Computed values

r2SCAN gives hexagonal Ta₆FeAs₂ (P6̄2m) an electronic DOS at the Fermi energy of 0.61 per eV per atom.
r2SCAN gives tetragonal CrAl₄ (I4/m) an electronic DOS at the Fermi energy of 0.44 per eV per atom.
r2SCAN+rVV10 gives orthorhombic PdTe₂ (Pnnm) an electronic DOS at the Fermi energy of 0.48 per eV per atom.
r2SCAN predicts that tetragonal MgHf₂Cu₂ (P4/mbm) has an electronic DOS at the Fermi energy of 0.69 per eV per atom.
r2SCAN predicts that tetragonal La₁₂ScAl₃ (P4/mmm) has an electronic DOS at the Fermi energy of 1.28 per eV per atom.
r2SCAN predicts that tetragonal Hf₂GaSb₃ (P4̄m2) has an electronic DOS at the Fermi energy of 0.34 per eV per atom.
r2SCAN predicts that Nb6RuPd (I4/mmm) has an electronic DOS at the Fermi energy of 0.86 per eV per atom.
r2SCAN gives Rh4Pt2Sn2B (I4/mmm) an electronic DOS at the Fermi energy of 0.60 per eV per atom.
r2SCAN gives Ta4C3N (Pm-3m) an electronic DOS at the Fermi energy of 0.33 per eV per atom.
r2SCAN gives monoclinic Sc₂Cr₃Si₄ (P2₁/c) an electronic DOS at the Fermi energy of 0.19 per eV per atom.
r2SCAN predicts that tetragonal Ag₂MgGaS₄ (I4̄) has an electronic DOS at the Fermi energy of 0.75 per eV per atom.
r2SCAN gives YSc2SnC (P4/mmm) an electronic DOS at the Fermi energy of 0.50 per eV per atom.